compound; functional; result
the gas-phase ligand exchange SiBr4 + Ga(CH3)3 → SiBr3CH3 + Ga(CH3)2Br; ωB97X-D3(BJ); "298 K reaction entropy at 1 bar 12.1 J/(mol K); zero-point vibrational energy contribution to the heat of reaction 5.2 kJ/mol"
gas-phase reaction of Al(CH3)3 with (CH3)3CNH2 to form Al((CH3)3CNH)(CH3)2 by proton transfer and CH4 elimination; ωB97X-D3(BJ); 298 K reaction entropy at 1 bar -40.1 J/(mol K)